We ran r²SCAN on La3PdPt2Pb3 (P-62m) and found that its states at Fermi level with spin-orbit coupling is 0.41 per eV per atom. We ran r²SCAN on CuMn3Cr8Se16 (R3m) and found that its bulk modulus is 76 GPa. When CaAg3O(PO4)3 (P21/m) is calculated with r²SCAN, the electrons per atom (filled shells, Ag 4d) is 9.1, the band centre from the Fermi level (filled shells, Ag 4d) is -3.91 eV, the electrons per atom (filled shells, P 3p) is 1.0, the band centre from the Fermi level (filled shells, P 3p) is -5.26 eV, the electrons per atom (filled shells, O 2p) is 5.0 and the band centre from the Fermi level (filled shells, O 2p) is -3.29 eV. We ran r²SCAN+U+rVV10 on RbMnICl2 (P21/m) and found that its electrons per atom (filled shells, Cl 3p) is 5.7 and its band centre from the valence band top (filled shells, Cl 3p) is -1.95 eV. We ran r²SCAN on Sr2Ir3CuGe4 (P-4m2) and found that its unscreened plasma energy of free electrons is 3.96 eV, its least unscreened plasma energy over polarisations is 2.32 eV, its lowest plasmon is 15.30 eV, its plasmonic quality −ε1/ε2 at 633 nm is 0.78, its sunlight absorbed by an opaque piece is 36 % and its daylight through a 10 nm film is 38 %. When SrMg2GaSi (I4mm) is calculated with r²SCAN, the absorption of a small sphere in water (400 to 700 nm) is 16 μm²/μm³ and the absorption of a small sphere in water (700 to 1350 nm) is 6.9 μm²/μm³. We ran r²SCAN+rVV10 on Cs3Pa3US8 (R-3m) and found that its electrons per atom (filled shells, U 5f) is 3.0, its band centre from the Fermi level (filled shells, U 5f) is -0.79 eV, its electrons per atom (filled shells, S 3p) is 4.6 and its band centre from the Fermi level (filled shells, S 3p) is -3.95 eV. When Tl3ThSb3Se8 (R-3m) is calculated with r²SCAN+rVV10, the theoretical least direct gap is 0.37 eV and the theoretical band gap with spin-orbit coupling is 0.21 eV. When PdPtAuSn (I-4m2) is calculated with r²SCAN, the electrons per atom (filled shells, Pd 4d) is 9.4, the band centre from the Fermi level (filled shells, Pd 4d) is -3.15 eV, the electrons per atom (filled shells, Pt 5d) is 9.1, the band centre from the Fermi level (filled shells, Pt 5d) is -3.38 eV, the electrons per atom (filled shells, Au 5d) is 9.7 and the band centre from the Fermi level (filled shells, Au 5d) is -4.92 eV. We ran r²SCAN on CoNi5Pt2 (I4/mmm) and found that its formation energy is -0.04 eV/atom. We ran r²SCAN on SrLaZnGa (F-43m) and found that its plasma frequency is 3.03 eV, its rms Fermi velocity is 4.67 ×10⁵ m/s and its resistivity times mean free path is 29.6 ×10⁻¹⁶ Ω m². When Sr2ZnPtO6 (P21/c) is calculated with r²SCAN, the nearest neighbours (Pt–O) is 1.95 Å, the nearest neighbours (Zn–O) is 2.05 Å and the nearest neighbours (Sr–O) is 2.51 Å.